Computed values

Q: What does r2SCAN+rVV10 give for orthorhombic Hf$_2$NbIn (space group Cmcm, #63)?
A: The bulk modulus is 126 GPa.

Q: What does r2SCAN+U give for monoclinic CdMn$_{15}$O$_4$F$_{24}$ (space group Cm, #8)?
A: The bulk modulus is 110 GPa.

Task: estimate the r2SCAN meta-GGA result for tetragonal CaZrV$_2$O$_8$ (space group I$\bar{4}$m2, #119).
Answer: bulk modulus 147 GPa

Task: estimate the r2SCAN meta-GGA result for GdMo16O44 (space group R-3).
Answer: bulk modulus 41 GPa

Task: estimate the r2SCAN meta-GGA result for Sr3Cu20Sb11 (space group F-43m).
Answer: bulk modulus 72 GPa

Q: What does r2SCAN meta-GGA give for rhombohedral ScHfN$_2$ (space group R$\bar{3}$m, #166)?
A: The bulk modulus is 244 GPa.

Task: estimate the r2SCAN meta-GGA result for cubic PbHfO3 (space group Pm-3m).
Answer: bulk modulus 179 GPa
As measured, PbHfO3 (orthorhombic perovskite, Pbam) has a bulk modulus of 142 GPa.

Task: estimate the r2SCAN meta-GGA result for Fe3Co4Si (space group P4/mmm).
Answer: bulk modulus 208 GPa